DFT results

trigonal MgAu4Sn5 (P3m1)
functional: DFT (r2SCAN)
E_form: -0.2 eV atom⁻¹